Calculated properties

* junction between CdTe0.8125S0.1875 and CdTe, (001) orientation, at the in-plane lattice constant of CdTe: HSE06 + spin-orbit coupling CBO (CdTe relative to CdTe0.8125S0.1875) 0.207 eV, VBO (CdTe0.8125S0.1875 relative to CdTe) -0.051 eV, calculated band gap of CdTe0.8125S0.1875 1.111 eV, calculated band gap of CdTe 1.266 eV
* junction between K0.5Ag0.5Ta0.25Nb0.75O3 and Ag0.5K0.5TaO3, (001) orientation, at the in-plane lattice constant of KTaO3: a dielectric-dependent hybrid + spin-orbit coupling (remark: this method failed a lab check: barrier for electrons) CBO (Ag0.5K0.5TaO3 relative to K0.5Ag0.5Ta0.25Nb0.75O3) 0.639 eV
* junction between Al0.875Ga0.125P0.1875Sb0.8125 and In0.1875Al0.4375Ga0.375Sb, (001) orientation, at the in-plane lattice constant of AlSb: HSE06 + spin-orbit coupling CBO (In0.1875Al0.4375Ga0.375Sb relative to Al0.875Ga0.125P0.1875Sb0.8125) 0.120 eV, VBO (Al0.875Ga0.125P0.1875Sb0.8125 relative to In0.1875Al0.4375Ga0.375Sb) -0.260 eV, calculated band gap of Al0.875Ga0.125P0.1875Sb0.8125 1.166 eV, calculated band gap of In0.1875Al0.4375Ga0.375Sb 1.026 eV
* junction between In0.125Al0.1875Ga0.6875Sb and InAs, (001) orientation, at the in-plane lattice constant of InAs: HSE06 + spin-orbit coupling CBO (InAs relative to In0.125Al0.1875Ga0.6875Sb) -1.007 eV, VBO (In0.125Al0.1875Ga0.6875Sb relative to InAs) 0.574 eV, calculated band gap of In0.125Al0.1875Ga0.6875Sb 0.732 eV, calculated band gap of InAs 0.300 eV